Computed values

Calculations on Nd-doped anatase TiO2 with 2 Nd substituting for Ti and 1 oxygen vacancy per 12 formula units (most favorable arrangement found, no external stress) with DFT-PBEsol (remark: the same calculation in r2SCAN+rVV10 missed its lab check; the rutile cell is partly reconstructed; the rutile cell can't hold a distortion that may lower it; the anatase cell is partly reconstructed; these methods wrongly put other TiO2 phases below rutile) yield a total-energy difference (this phase minus rutile) of -80.8 meV per formula unit.
Calculations on anatase TiO2 with 4 Si for Ti in 8 formula units (one quasi-random cell, stress-free) with r2SCAN+rVV10 (remark: this method missed its lab check; these methods wrongly put other TiO2 phases below rutile) yield a total-energy difference (this phase minus rutile) of 68.6 meV per formula unit.
With HSE06 on r2SCAN+rVV10 geometries, we obtain for α-PbO2-like TiO2 with Te occupying 3 of the Ti sites in 8 formula units (single SQS, relaxed to zero stress) (remark: the same calculation in r2SCAN+rVV10 missed its lab check; the α-PbO2-type cell is partly reconstructed; these methods wrongly put other TiO2 phases below rutile; the α-PbO2-type cell's phonons weren't tested) a total-energy difference (this phase minus rutile) of -47.7 meV per formula unit.
Calculations on TiO2 in the brookite structure with substitution of 7 Sn for Ti per 8 f.u. (single SQS, relaxed to zero stress) with HSE06 on r2SCAN+rVV10 geometries (remark: the same calculation in r2SCAN+rVV10 missed its lab check; these methods wrongly put other TiO2 phases below rutile; the brookite cell's phonons weren't tested) yield a total-energy difference (this phase minus rutile) of 133.5 meV per formula unit.
With HSE06 on r2SCAN+rVV10 geometries, we obtain for anatase TiO2 with 2 Ga for Ti and 2 Sb for Ti in 8 formula units (lowest arrangement found, stress-free) (remark: the same calculation in r2SCAN+rVV10 missed its lab check; these methods wrongly put other TiO2 phases below rutile) a total-energy difference (this phase minus rutile) of 86.4 meV per formula unit.
With HSE06 on r2SCAN+rVV10 geometries, we obtain for TiO2 in the brookite structure with substitution of 5 Hf for Ti per 8 f.u. (single SQS, relaxed to zero stress) (remark: the same calculation in r2SCAN+rVV10 missed its lab check; these methods wrongly put other TiO2 phases below rutile; the brookite cell's phonons weren't tested) a total-energy difference (this phase minus rutile) of -28.0 meV per formula unit.
Calculations on α-PbO2-type TiO2 with 4 In for Ti and 2 O vacancies in 8 formula units (most favorable arrangement found, no external stress) with DFT-PBEsol (remark: the same calculation in r2SCAN+rVV10 missed its lab check; the rutile cell is probably only metastable; the α-PbO2-type cell is probably only metastable; these methods wrongly put other TiO2 phases below rutile; the α-PbO2-type cell's phonons weren't tested) yield a total-energy difference (this phase minus rutile) of -191.5 meV per formula unit.
Calculations on α-PbO2-like TiO2 with Ge occupying 3 of the Ti sites in 8 formula units (single SQS, relaxed to zero stress) with DFT (LDA) (remark: the same calculation in r2SCAN+rVV10 missed its lab check; these methods wrongly put other TiO2 phases below rutile; the α-PbO2-type cell's phonons weren't tested) yield a total-energy difference (this phase minus rutile) of -19.1 meV per formula unit.
Calculations on anatase TiO2:Ga,H (1 Ga replacing Ti, 1 interstitial H, 16-formula-unit cell) (most favorable arrangement found, no external stress) with r2SCAN+rVV10 (remark: this method missed its lab check; the rutile cell can't hold a distortion that may lower it; these methods wrongly put other TiO2 phases below rutile) yield a total-energy difference (this phase minus rutile) of 18.0 meV per formula unit.
Calculations on the alpha-PbO2-type polymorph of TiO2 with 1 lanthanum and 1 antimony co-substituted for titanium in every 8 formula units (most favorable arrangement found, no external stress) with DFT-PBEsol (remark: the same calculation in r2SCAN+rVV10 missed its lab check; the rutile cell is partly reconstructed; functionals give different forms of the rutile cell; the α-PbO2-type cell is partly reconstructed; these methods wrongly put other TiO2 phases below rutile; the α-PbO2-type cell's phonons weren't tested) yield a total-energy difference (this phase minus rutile) of -70.4 meV per formula unit.
With r2SCAN+rVV10, we obtain for α-PbO2-type TiO2 with 2 Ga for Ti and 1 O vacancy in 8 formula units (lowest arrangement found, stress-free) (remark: this method missed its lab check; these methods wrongly put other TiO2 phases below rutile; the α-PbO2-type cell's phonons weren't tested) a total-energy difference (this phase minus rutile) of 8.5 meV per formula unit.
With DFT (LDA), we obtain for TiO2 in the brookite structure with substitution of 6 Zr for Ti per 8 f.u. (single SQS, relaxed to zero stress) (remark: the same calculation in r2SCAN+rVV10 missed its lab check; the brookite cell is probably only metastable; these methods wrongly put other TiO2 phases below rutile; the brookite cell's phonons weren't tested) a total-energy difference (this phase minus rutile) of -25.5 meV per formula unit.
Calculations on Gd-substituted TiO2 in the brookite phase (2 Gd replacing Ti, 1 O vacancy, 16-f.u. cell) (most favorable arrangement found, no external stress) with DFT-PBEsol (remark: the same calculation in r2SCAN+rVV10 missed its lab check; the rutile cell is partly reconstructed; the rutile cell can't hold a distortion that may lower it; the brookite cell is partly reconstructed; these methods wrongly put other TiO2 phases below rutile; the brookite cell's phonons weren't tested) yield a total-energy difference (this phase minus rutile) of -57.8 meV per formula unit.
With DFT (LDA), we obtain for anatase TiO2:Al,H (1 Al replacing Ti, 1 interstitial H, 16-formula-unit cell) (most favorable arrangement found, no external stress) (remark: the same calculation in r2SCAN+rVV10 missed its lab check; the rutile cell can't hold a distortion that may lower it; these methods wrongly put other TiO2 phases below rutile) a total-energy difference (this phase minus rutile) of -18.5 meV per formula unit.
With HSE06 on r2SCAN+rVV10 geometries, we obtain for α-PbO2-type SnO2 (fully relaxed) (remark: the same calculation in r2SCAN+rVV10 missed its lab check; the α-PbO2-type cell's phonons weren't tested) a total-energy difference (this phase minus rutile) of 57.6 meV per formula unit.
Calculations on anatase TiO2:Er,H (1 Er replacing Ti, 1 interstitial H, 8-formula-unit cell) (most favorable arrangement found, no external stress) with DFT (LDA) (remark: the same calculation in r2SCAN+rVV10 missed its lab check; these methods wrongly put other TiO2 phases below rutile) yield a total-energy difference (this phase minus rutile) of -18.4 meV per formula unit.
Calculations on TiO2 in the anatase structure with Ti-site substitution of 2 Sn per 8 f.u. (single SQS, relaxed to zero stress) with r2SCAN+rVV10 (remark: this method missed its lab check; these methods wrongly put other TiO2 phases below rutile) yield a total-energy difference (this phase minus rutile) of 53.0 meV per formula unit.
Calculations on TiO2:Ta,N (α-PbO2 structure, 1 Ta_Ti and 1 N_O per cell of 8 f.u.) (most favorable arrangement found, no external stress) with r2SCAN+rVV10 (remark: this method missed its lab check; these methods wrongly put other TiO2 phases below rutile; the α-PbO2-type cell's phonons weren't tested) yield a total-energy difference (this phase minus rutile) of -24.4 meV per formula unit.
With HSE06 on r2SCAN+rVV10 geometries, we obtain for Nd-substituted TiO2 in the brookite phase (2 Nd replacing Ti, 1 O vacancy, 16-f.u. cell) (most favorable arrangement found, no external stress) (remark: the same calculation in r2SCAN+rVV10 missed its lab check; the rutile cell is partly reconstructed; the rutile cell can't hold a distortion that may lower it; the brookite cell is partly reconstructed; these methods wrongly put other TiO2 phases below rutile; the brookite cell's phonons weren't tested) a total-energy difference (this phase minus rutile) of -60.4 meV per formula unit.
Calculations on brookite TiO2 with 2 Mg for Ti and 2 O vacancies in 8 formula units (most favorable arrangement found, no external stress) with DFT (LDA) (remark: the same calculation in r2SCAN+rVV10 missed its lab check; the rutile cell is probably only metastable; the brookite cell is partly reconstructed; these methods wrongly put other TiO2 phases below rutile; the brookite cell's phonons weren't tested) yield a total-energy difference (this phase minus rutile) of -132.6 meV per formula unit.
With r2SCAN+rVV10, we obtain for TiO2:Al,F (α-PbO2 structure, 1 Al_Ti and 1 F_O per cell of 16 f.u.) (most favorable arrangement found, no external stress) (remark: this method missed its lab check; these methods wrongly put other TiO2 phases below rutile; the α-PbO2-type cell's phonons weren't tested) a total-energy difference (this phase minus rutile) of -16.3 meV per formula unit.
Calculations on TiO2 (anatase, 8 f.u.) with In on 2 of the Ti sites and F on 2 of the O sites (most favorable arrangement found, no external stress) with r2SCAN+rVV10 (remark: this method missed its lab check; these methods wrongly put other TiO2 phases below rutile) yield a total-energy difference (this phase minus rutile) of 64.7 meV per formula unit.
With HSE06 on r2SCAN+rVV10 geometries, we obtain for the α-PbO2 phase of TiO2 with 2 yttrium in place of titanium and 1 oxygen vacancy per 12 formula units (most favorable arrangement found, no external stress) (remark: the same calculation in r2SCAN+rVV10 missed its lab check; the rutile cell can't hold a distortion that may lower it; the α-PbO2-type cell is partly reconstructed; these methods wrongly put other TiO2 phases below rutile; the α-PbO2-type cell's phonons weren't tested) a total-energy difference (this phase minus rutile) of -54.2 meV per formula unit.
Calculations on TiO2:Ta,N (α-PbO2 structure, 2 Ta_Ti and 2 N_O per cell of 8 f.u.) (most favorable arrangement found, no external stress) with DFT (LDA) (remark: the same calculation in r2SCAN+rVV10 missed its lab check; these methods wrongly put other TiO2 phases below rutile; the α-PbO2-type cell's phonons weren't tested) yield a total-energy difference (this phase minus rutile) of -35.8 meV per formula unit.
With DFT-PBEsol, we obtain for anatase TiO2 with 1 Mg for Ti and 2 F for O in 16 formula units (lowest arrangement found, stress-free) (remark: the same calculation in r2SCAN+rVV10 missed its lab check; these methods wrongly put other TiO2 phases below rutile) a total-energy difference (this phase minus rutile) of -36.1 meV per formula unit.
With DFT-PBEsol, we obtain for anatase TiO2 with 1 Be for Ti and 2 F for O in 16 formula units (lowest arrangement found, stress-free) (remark: the same calculation in r2SCAN+rVV10 missed its lab check; the rutile cell is partly reconstructed; the rutile cell can't hold a distortion that may lower it; these methods wrongly put other TiO2 phases below rutile) a total-energy difference (this phase minus rutile) of -28.7 meV per formula unit.
With DFT (LDA), we obtain for anatase TiO2:La,H (2 La replacing Ti, 2 interstitial H, 8-formula-unit cell) (most favorable arrangement found, no external stress) (remark: the same calculation in r2SCAN+rVV10 missed its lab check; the rutile cell is probably only metastable; the rutile cell is partly reconstructed; the anatase cell is partly reconstructed; these methods wrongly put other TiO2 phases below rutile) a total-energy difference (this phase minus rutile) of -136.7 meV per formula unit.
Calculations on α-PbO2-type TiO2 with 1 Be for Ti and 2 F for O in 8 formula units (lowest arrangement found, stress-free) with DFT (LDA) (remark: the same calculation in r2SCAN+rVV10 missed its lab check; the α-PbO2-type cell is partly reconstructed; these methods wrongly put other TiO2 phases below rutile; the α-PbO2-type cell's phonons weren't tested) yield a total-energy difference (this phase minus rutile) of -24.6 meV per formula unit.
Calculations on the alpha-PbO2-type polymorph of TiO2 with 1 strontium and 2 tantalum co-substituted for titanium in every 8 formula units (most favorable arrangement found, no external stress) with HSE06 on r2SCAN+rVV10 geometries (remark: the same calculation in r2SCAN+rVV10 missed its lab check; the α-PbO2-type cell is partly reconstructed; these methods wrongly put other TiO2 phases below rutile; the α-PbO2-type cell's phonons weren't tested) yield a total-energy difference (this phase minus rutile) of -53.2 meV per formula unit.
Calculations on TiO2 in the brookite structure with substitution of 6 Ge for Ti per 8 f.u. (single SQS, relaxed to zero stress) with DFT (LDA) (remark: the same calculation in r2SCAN+rVV10 missed its lab check; these methods wrongly put other TiO2 phases below rutile; the brookite cell's phonons weren't tested) yield a total-energy difference (this phase minus rutile) of 104.8 meV per formula unit.
Calculations on anatase TiO2 with 2 Ga for Ti and 1 O vacancy in 24 formula units (lowest arrangement found, stress-free) with r2SCAN+rVV10 (remark: this method missed its lab check; these methods wrongly put other TiO2 phases below rutile) yield a total-energy difference (this phase minus rutile) of 6.2 meV per formula unit.
With DFT-PBEsol, we obtain for α-PbO2-type TiO2 with 2 Sc for Ti and 1 W for Ti in 8 formula units (lowest arrangement found, stress-free) (remark: the same calculation in r2SCAN+rVV10 missed its lab check; these methods wrongly put other TiO2 phases below rutile; the α-PbO2-type cell's phonons weren't tested) a total-energy difference (this phase minus rutile) of -52.0 meV per formula unit.